When cleavage on the (10-10) plane of TaN (P-6m2) (WC-type structure, cut between atomic planes 1.70 Å apart, with N outermost on one side and Ta on the other) is calculated with PBEsol on rescaled r²SCAN geometries (remark: not checked against measurements), the relaxed work of separation (both faces together, in the 1×1 cell) is 4.22 J/m², the rigid work of separation (both faces together, unrelaxed) is 6.84 J/m² and the peak traction (in rigid separation, estimated at r2SCAN's peak opening) is 62.8 GPa.
When the gas-phase reaction CH3CHNC(CH3)NC(CH2)CH3 → CH3CHNCNC(CH2)CH3 + CH3 is calculated with CCSD(T)//PBE0-D3(BJ) (remark: not checked against measurements), the reaction enthalpy at 298 K is 344.6 kJ/mol.
When gaseous Ni(allyl) (name: (allyl)nickel) is calculated with ωB97M-V//ωB97X-D3(BJ), the change in the anion's energy on relaxing from the neutral's geometry is -0.03 eV.
When OsGe2 (C2/m) (crystal structure from r²SCAN, cell edges b, c, a in order of increasing length) is calculated with LAK (remark: its Fermi surface is small, so slight doping could change this greatly; it has a gap, or nearly one, in some functional, so may be no metal), the mean Fermi velocity is 1.95 ×10⁵ m/s.
We ran ωB97X-D3(BJ) on gaseous Nb(NH2)⁻ (quartet, anion of: amidoniobium) and found that its Hirshfeld charge on the Nb atom is -0.67 e, its Hirshfeld charge on the amido ligand is -0.33 e, its Hirshfeld spin population on the Nb atom is 2.94 and its Hirshfeld spin population on the amido ligand is 0.06.
When the Zr-H pair (Zr_Hf–H_i) in baddeleyite-type HfO2 (total spin moment of 0 μB in the +1 charge state and 1 μB in the 0 charge state) is calculated with HSE (remark: one charge is never the lowest (negative U)), the mass-weighted displacement ΔQ between the charge states (+1/0) is 1.91 amu^½ Å and the largest displacement of an atom between the charge states (+1/0) is 0.18 Å.
When monoclinic (P21/c) Hf0.5Zr0.5O2 with Al on 3.12% of the cation sites and F on 1.56% of the anion sites (stress-free, one quasi-random Zr16Hf15AlO63F cell) is calculated with HSE (remark: not checked against measurements), the shortest edge of the pseudocubic cell is 5.132 Å, the middle edge of the pseudocubic cell is 5.168 Å and the longest edge of the pseudocubic cell is 5.321 Å.
We ran PBEsol on HSE06 geometries on the model's 11 O atoms bonded to one Ga, one In and one Zn in the amorphous InGa3Zn2O8 in a stack of bilayer of a-Al2O3 on top of a-InGa3Zn2O8 (remark: atoms' shifts narrowly missed their lab check; one small model of the interface) and found that its mean initial-state O 1s binding-energy shift (relative to the mean line inside the amorphous InGa3Zn2O8) is -0.25 eV, its lowest initial-state O 1s binding-energy shift (relative to the mean line inside the amorphous InGa3Zn2O8) is -0.65 eV and its highest initial-state O 1s binding-energy shift (relative to the mean line inside the amorphous InGa3Zn2O8) is 0.06 eV.
We ran PBE0-D3(BJ) on the gas-phase reaction BaEt2 → BaEt + Et and found that its Ba-C distance to the leaving ligand in the reactant is 2.595 Å, its total Wiberg-Mayer bond order to the leaving ligand is 0.43, its relaxed force constant of the bond that breaks is 96 N/m, its Bader charge on the leaving ligand in the reactant is -0.69 e and its electronic dissociation energy to unrelaxed fragments is 214 kJ/mol.
When hydrogen atoms inserted at random interstitial positions in Ir (Fm-3m) (concentration of 2.9 per 100 host sites) is calculated with GGA-PBEsol, the density of states at the Fermi level is 0.85 states/(eV atom).
We ran PBEsol (partly with r²SCAN force constants) + T-matrix and Boltzmann transport on Mg on Si's site in beta-Si3N4 (P63/m) (charge -2, no free-carrier scattering, 1e20 defects/cm³, averaged over directions) (remark: the same calculation in r2SCAN missed its lab check on dopants that give free carriers; this method makes the pure crystal's conductivity far too high) and found that its lattice thermal conductivity at 300 K (with only the defect's mass change) is 162 W/(m K).
When Ir on a lattice site (Ir_Si) in c-Si is calculated with r²SCAN with HSE06 band edges, the highest stable charge is 1 e.